r2SCAN+D4 predicts that Br6NbSe2Si (P1) has a net magnetic moment of 0.00 μB per atom.